Computed values

formula, space group, case, functional, remark, result
(0001) surface of β-Si3N4 bearing 6.0 NH2 and 6.0 NH per square nanometer, -, "band of the rock of NH2 bonded to Si (one mode per cell) at the reacting site before the step N-H* + N-HfCl3* → (N)2HfCl2* + HCl (earlier: HfCl4 binds at N-H and loses Cl as HCl), 1.5 nm² supercell", rev-vdW-DF2, "such values missed their lab check in r2SCAN+rVV10; less sure, as it couples to atoms that were held", harmonic vibrational frequency 800 cm⁻¹
interstitial O near the interface of amorphous ZrO2 on amorphous Al2O3, -, "4.4 Å into the amorphous ZrO2 from interface 2, bonded to 2 O + 1 Zr at charge +2, bonded to 3 Zr at charge -2", HSE, one site in one model; includes a wider rearrangement of the stack; the defect moves or rebonds away from this site; its depth differs with its charge; this method missed its lab check, "(0/-2) charge transition level above the VBM of amorphous ZrO2 1.81 eV; trap depth below the conduction band of amorphous ZrO2, 0/-2 transition 3.25 eV; (0/-2) charge transition level above the VBM of amorphous Al2O3 1.43 eV; trap depth below the conduction band of amorphous Al2O3, 0/-2 transition 4.01 eV"
LaAlO3 glass, -, "one He atom, at one cell's lowest site, centred 2.56 Å from the nearest atom of the undisturbed glass, closest contacts He to O 2.62 Å and He to O 2.62 Å", r2SCAN+rVV10, not checked against measurements; a learned potential made the glass, "dissolution energy (referenced to the free gas, negative if favorable) 0.16 eV; change in zero-point energy on dissolution 0.05 eV"
cuprite red copper oxide, -, "magnesium–sodium complex (Mg_Cu–Na_Cu), net charge +1 e", r²SCAN, "such values missed their lab check, which had only other elements", "initial-state contribution to the Cu 2p XPS binding-energy shift from the pristine crystal, averaged over 2 atoms 5.3 Å from the defect centre 0.51 eV; initial-state contribution to the Cu 2p XPS binding-energy shift from the pristine crystal, averaged over 2 atoms 5.8 Å from the defect centre 0.54 eV; Cu 2p EB(defective) − EB(pristine) in the initial-state picture for an atom 6.5 Å from the defect centre 0.73 eV"
Er-doped anatase TiO2 with 1 Er on the Ti sublattice and 1 H at interstitial sites per 16 f.u., -, "most favorable arrangement found, cell and ions relaxed, space group Pm, axes referred to ideal anatase, a ≤ b", PBEsol on r2SCAN+rVV10 geometries, not checked against measurements, mean Z*aa(O) -3.07 e; average Z*bb(O) -3.15 e; mean O Born charge Z* parallel to the c axis -2.76 e; mean Z*aa(H) 0.50 e; average Z*bb(H) 0.65 e; mean H Born charge Z* parallel to the c axis 0.40 e
Co(Me-amd)2 adsorbed on Co/Si-terminated CoSi(100) precovered with 20.5 Co per nm², -, "1.56 nm² cell, Me-amd: N,N'-dimethylacetamidinate", rev-vdW-DF2, this method missed its lab check on clean surfaces, adsorption energy E_ads (negative = bound) -5.41 eV; coverage-induced change in adsorption energy from the clean surface (positive if weaker) -0.55 eV
amorphous oxide with a metal composition of In:Ga:Zn = 3:1:1, -, "O atom (bonded to 4 In; 3.41 Å from the defect) at an O vacancy holding one H (charge -1; as H on metal; the missing O was bonded to 4 In; nearest metals In at 2.1 Å, In at 2.1 Å, In at 2.5 Å, In at 2.6 Å and In at 2.8 Å)", r²SCAN, "not checked against measurements; a learned potential made the glass; it may ionize in a larger cell; metals trap two of the electrons, and in HSE06 such forms are almost never as stable as charge +1; without the cell's charged background, about 0.2 eV higher per unit of positive charge; with the core hole its sign may differ", "initial-state oxygen 1s core-electron binding energy minus its mean value in the film without defects 0.34 eV; O 1s binding energy shift in the initial-state approximation, relative to the same atom without the defect 0.06 eV"
hydroxylated m-ZrO2(-111) (4.5 μ-OH per nm²), -, "band of the bend of OH bonded to Hf and two Zr (the higher in wavenumber of 2 such; one mode per cell) at the reacting site after the step O-H* + O-HfCl3* → (O)2HfCl2* + HCl (earlier: HfCl4 binds at O-H and loses Cl as HCl), 1.3 nm² supercell", r2SCAN+rVV10, not checked against measurements; the product may have lower forms, IIR per cell (E ⊥ surface) 52 km/mol
scandium trialuminide, "Pm-3m, no. 221", potassium substitutional on aluminum (K_Al), optB86b-vdW on r2SCAN geometries, not checked against measurements, solution energy of K relative to bulk K and bulk Al 3.93 eV
In-Zn-O in the amorphous phase (In:Zn at. ratio 5:1), -, "In atom (bonded to 5 O; to 6 O without the defect; 3.20 Å from the defect) at interstitial H (charge -1; as a hydroxyl; nearest metals Zn at 2.4 Å, In at 2.6 Å, In at 2.9 Å, In at 3.0 Å and In at 3.0 Å)", HSE06 on r2SCAN geometries, "such values missed their lab check, which had only other elements; a learned potential made the glass; the structure isn't a minimum in HSE06; it may ionize in a larger cell; metals trap two of the electrons, and in HSE06 such forms are almost never as stable as charge +1; includes a lasting rearrangement of the glass", C_Q(¹¹⁵In) 206 MHz
tungsten hemicarbide, "P-31m, no. 162", "vacancy-mediated migration of tantalum, substituting for W, as a complex with a vacant W site", RPBE on r2SCAN geometries, not checked against measurements, "Eb(solute–vacancy), with Eb > 0 for attraction 0.05 eV"
ordered Hf0.5Zr0.5O2, "Pc, no. 7", "carbon–yttrium complex (C_O–Y_Zr), polar orthorhombic phase, Hf and Zr in alternate (001) planes, charge -1, at a 4-fold site of O, C1 symmetry, local vibrational mode: the only one, an asymmetric Hf-C-Zr stretch", HSE06 at r2SCAN's lattice, "its lab check passed, but had no case like this", harmonic frequency 854 cm⁻¹
amorphous SiO2 with an orthorhombic Hf0.5Zr0.5O2(100) overlayer, -, Si atom (bonded to 4 O at 1.58 to 1.70 Å; 1.0 Å from the defect's centre; 1.0 Å into the amorphous SiO2 from the interface) at an O vacancy with added 2 H (charge +2; 0.7 Å into the amorphous SiO2 from the interface) in a stack, HSE06 ΔSCF, atoms' shifts narrowly missed their lab check; one small model of the interface; the alloy is an ordered stand-in; includes a wider rearrangement of the stack; the frozen core made Si's shifts 12% too large in test molecules, Si 2p core-level shift with respect to the mean binding energy in the interior of a-SiO2 without the defect 0.63 eV
alpha-quartz silicon(IV) oxide, "P3221, no. 154", "interstitial lithium atom (Li_i), C2-symmetric defect with net charge +1", RPBE at r2SCAN's lattice, -, mean Li–O distance (defect Li to 4 O neighbours) 1.966 angstrom
intermediate of the gas-phase ligand exchange Ti(N(CH3)2)2Cl2 + BH3 → TiH(N(CH3)2)2Cl + BH2Cl, -, "singlet, with both the reactant and the product bonds", ωB97X-D3(BJ), -, r(B–Cl) for the bond made in the reaction 1.92 angstrom; Mayer bond order (MBO) of the B–Cl bond created during the reaction 0.81
α-Al2O3, R-3c, "Ca on Al's site next to Cl on O's site, in its lowest form at each charge", r²SCAN, one charge would lose its carrier to a band; not checked against measurements, "(2+/+) charge transition level above the VBM -0.27 eV; dε(+2/+1)/dP, referenced to the VBM -9 meV/GPa; pressure coefficient of EC − ε(+2/+1) 58 meV/GPa"
"aqueous cleavage of the Si-O bond of SiF-O at a corner of the prism Si6O9, on the edge between its two triangles, whose other corners bear H (a cluster model of SiO2) by acid hydrolysis with H3O⁺", -, "with 3 extra explicit water molecules and 1 M etchant, via an associative route", ωB97M-V/SMD//B3LYP-D4, "this method missed its lab check; probably too high, as the hydronium must stay beside the bond", "ΔE(IM3, adduct) relative to separated reactants 19.1 kJ/mol; ΔEel(separated reactants → product complex) -28.2 kJ/mol"
"H_i defect in amorphous Sn-Zn oxide, cation ratio Sn:Zn = 1:1", -, mean across sites, HISS + transition-state theory with r2SCAN prefactors, a learned potential made the glass; not checked against measurements, "log10 proton-transfer rate constant (s⁻¹) at 100 °C, O–H···O → O···H–O, lowest-barrier hop, q = +1 3.6; log10 proton-transfer rate constant (s⁻¹) at 250 °C, O–H···O → O···H–O, lowest-barrier hop, q = +1 6.3; log10 proton-transfer rate constant (s⁻¹) at 400 °C, O–H···O → O···H–O, lowest-barrier hop, q = +1 7.8"
In-Zn-O in the amorphous phase (In:Zn at. ratio 1:5), -, "Zn atom (bonded to 3 O; 3.77 Å from the defect) at an O vacancy holding one H (charge +1; as H on metal; the missing O was bonded to 4 Zn; nearest metals Zn at 1.9 Å, Zn at 2.0 Å, Zn at 2.1 Å, Zn at 2.1 Å and Zn at 3.5 Å)", r²SCAN, "not checked against measurements; a learned potential made the glass; without the cell's charged background, about 0.2 eV higher per unit of positive charge; with the core hole its sign may differ", "initial-state zinc 1s core-electron binding energy minus its mean value in the film without defects 1.14 eV; Zn 1s binding energy shift in the initial-state approximation, relative to the same atom without the defect 0.07 eV"
Si-N cleavage reaction in silicon nitride wet etching by aqueous HF2⁻ (model cluster Si(NH2)3-NH2), -, "1 additional explicit water molecule(s), 1 M etchant, competing associative route other than the lowest path found", r2SCAN-D4/SMD//B3LYP-D4, this method missed its lab check; with so few waters the barrier may be far off; ωB97M-V's Si-N barriers are far below those from measured etch rates, Gibbs free energy of activation ΔG‡ at 25 °C for the greatest climb from the reactants or any previously reached minimum 52.9 kJ/mol
amorphous oxide with a metal composition of In:Ga:Zn = 2:1:2, -, "O atom (bonded to 2 In and 2 Zn at 1.91 to 2.20 Å), undefected host, quenched structure no. 7", r2SCAN with semicore states, such values missed their lab check; a learned potential made the glass, ¹⁷O C_Q -2.18 MHz
the reaction Pt(MeCp)(CH3)3(g) + 9 H2O(g) → Pt(s) + 9 CO(g) + 17 H2(g), -, -, ωB97M(2) with measured sublimation enthalpies, the same calculation in ωB97M-V missed its lab check, heat of reaction at 298 K (ΔH) 10.54 eV
Ga-Zn-O in the amorphous phase (Ga:Zn at. ratio 1:1), -, "O atom (of a hydroxyl; neighbours Ga at 1.93 Å (which has 5 O), Zn at 2.04 Å (5 O); H at 0.984 Å; 0.98 Å from the defect) at interstitial H (charge -1; as a hydroxyl; nearest metals Zn at 2.6 Å, Ga at 2.6 Å, Zn at 2.7 Å, Zn at 2.8 Å and Ga at 2.9 Å)", LAK ΔSCF on r2SCAN geometries, "a learned potential made the glass; metals trap two of the electrons; without the cell's charged background, about 0.2 eV higher per unit of positive charge", "EB(O 1s) − ⟨EB(O 1s, defect-free film)⟩ 0.25 eV"
Si-N cleavage reaction in the SiN_x wet etch by aqueous HF (model cluster SiF3-NHSiH3), -, "with 6 extra explicit water molecules and 1 M etchant, via an associative route", LC-ωPBE-D3(BJ)/SMD//B3LYP-D4, this method missed its lab check; the change with temperature is unreliable; ωB97M-V's Si-N barriers are far below those from measured etch rates, log10 of the Eyring rate constant per bond (s⁻¹) at 80 °C and 1 M etchant 5.6